Crystal & Symmetry & System & Theory & Remark & Result \\
\hline
SiC & #186 & interstitial sodium atom at a (0001) triple Shockley fault (3SSF) with (5,3) stacking, 4H polytype, Zhdanov notation read towards the Si face, charge state +1 & PBEsol on rescaled r2SCAN geometries (VASP) & not checked against measurements; uncertain by about 0.01 eV from the potential step across the fault & energy of segregation from the guest's lower-energy side of the polar fault to its preferred site within or next to the fault (negative when bound) 0.189 eV \\
clean GaN(0001)-2×2 with Ga adatoms & - & band of the wag of H bonded to two Ga (one mode per cell) at the reacting site after the step H2O(g) → OH* + H* (at an adatom and the nearest rest atom (bare Ga and bare Ga)), computational cell 1.0 nm² in area & DFT-PBEsol & not checked against measurements; the product may have lower forms & IR intensity per cell from the dynamic dipole normal to the surface 0.0 km/mol \\